Calculated properties

Q: What does PBEsol at r2SCAN's lattice give for C on Si's site next to interstitial H in zinc-blende SiGe (F-43m) (an ordered alloy, charge 0, C3v symmetry, local vibrational mode: the highest of 4, mainly a stretch of C-H)?
A: The harmonic vibrational frequency (64-site supercell, single k-point) is 2618 cm-1.

Q: What does GGA-PBEsol give for the band of the bend of OH bonded to two Hf (the lower in wavenumber of 2 such; 2 modes per cell) at the reacting site before the step O-H* + SiCl4 → O-SiCl3* + HCl on hydroxylated monoclinic HfO2(-111), with 2.3 terminal OH and 2.3 bridging OH per nm² (1.3 nm² cell) (remark: such values missed their lab check in r2SCAN+rVV10)?
A: The intensity-weighted mean harmonic frequency is 1015 cm-1.

Q: What does r2SCAN+rVV10//rev-vdW-DF2 give for HBr adsorbed on Al-terminated D023-ZrAl3(110) (remark: the same calculation in rev-vdW-DF2 missed its lab check on binding energies)?
A: The Gibbs adsorption energy within the harmonic approximation at 200 °C and 10 Pa is 0.71 eV, the Gibbs adsorption energy within the harmonic approximation at 300 °C and 10 Pa is 0.91 eV and the Gibbs adsorption energy within the harmonic approximation at 400 °C and 10 Pa is 1.11 eV.

Task: estimate the rev-vdW-DF2//r2SCAN+rVV10 result for EtSH adsorbed on hydroxylated MgO(111), with 13.1 bridging OH per nm² (coverage 1.09 per nm², intact) (remark: not checked against measurements).
Answer: adsorption energy (negative if bound) -0.37 eV

Q: What does r2SCAN on r2SCAN+rVV10 geometries give for a surface N atom (bonded to 3 Si, and to Si of the adsorbate; level with the adsorbate-free surface's top heavy atom) beside intact adsorbed SiMe2(NMe2)2 on bare β-Si3N4(0001) (coverage 0.67 per nm²) (remark: the surface is metastable, as it has a lower form; at best metastable, as a reacted form is lower)?
A: The N Bader charge (ground state) is -2.32 e and the q_Bader(N) with the core hole (hole charge included) is -1.77 e.

Task: estimate the HSE result for the point defect H_i in Ga3AlP4 (P-43m) (an ordered alloy).
Answer: shortest H–P bond length, q = +1 1.43 angstrom and shortest H–Al bond length, q = -1 1.74 angstrom

Task: estimate the rev-vdW-DF2 on r2SCAN+rVV10 geometries result for the reaction Si-Si + CH3OH → Si-OCH3 + H-Si of one molecule with one Si-Si bond in amorphous Si:H at 10 at.% H concentration (cell composition H12Si108) (mean over 3 typical bonds) (remark: the same calculation in r2SCAN+rVV10 missed its lab check on reaction energies; a learned potential made the glass; some cells of the glass have a lower form; many such bonds gave no path; at some sites the attacked bond doesn't fully break; at some sites the search may have missed a lower form).
Answer: ΔE_rxn (vs. free molecule + empty glass, negative = favourable) 1.54 eV

Q: What does B3LYP-D4/C-PCM with 12 explicit outer waters give for aqueous [Pb(C5H7O2)(OH)] (trigonal pyramidal, singlet, ligand bound by 2 carbonyl O; ligand, in any protonation state: acetylacetonate)?
A: The average Pb–O_carbonyl distance is 2.367 angstrom, the d_avg(Pb–OH) is 2.252 angstrom, the H-bond count with outer waters (solute as donor) is 1 and the hydrogen-bond number N_HB (donor: outer waters, acceptor: solute) is 4.

Task: estimate the HSE06-D3(BJ)//r2SCAN+rVV10 result for the ligand transfer Cl* + Al(CH3)3 → CH3* + AlCl(CH3)2, which hands CH3 to a top Cu atom (originally bonded to 3 Cl) on CuCl surface with (110) orientation (1.60 nm² cell) (remark: not checked against measurements; the product has a lower form; the whole slab distorted, so it may not be the real surface).
Answer: overall reaction energy, separated reactants to separated products 1.07 eV

Task: estimate the HSE06 ΔSCF on r2SCAN geometries result for a Zn atom (with a share of the trapped electrons; neighbours O at 2.00, 2.01 and 2.03 Å; nearest metal Zn at 2.61 Å; 1.9 Å from the defect) at an O vacancy (charge 0; the missing O was bonded to 4 Zn; nearest metals Zn at 1.6 Å, Zn at 1.9 Å, Zn at 1.9 Å, Zn at 3.0 Å and In at 3.6 Å) in amorphous oxide with a metal composition of In:Ga:Zn = 1:1:4 (remark: not checked against measurements; a learned potential made the glass).
Answer: ΔE_B(Zn 2p) with respect to the pristine-film Zn average -0.03 eV

Task: estimate the HSE06 on r2SCAN geometries result for a Zn atom (bonded to 4 O at 1.93 to 2.11 Å) in amorphous In-Ga-Zn oxide (In:Ga:Zn = 1:2:1) (defect-free, quenched sample 7) (remark: such values missed their lab check; a learned potential made the glass).
Answer: ⁶⁷Zn quadrupole coupling C_Q (eQV_zz/h) 22.0 MHz

Q: What does RPBE//rev-vdW-DF2 give for the reaction Si2Cl6* → 2 SiCl3* on Co/Si-terminated CoSi(100) precovered with 2.6 acac per nm² (1.56 nm² cell, acac: acetylacetonate) (remark: a lower path, on which other bonds change too, may exist; the reactant is unbound in this method, so this means little)?
A: The activation energy (E_a) relative to the adsorbed reactant state is 3.86 eV.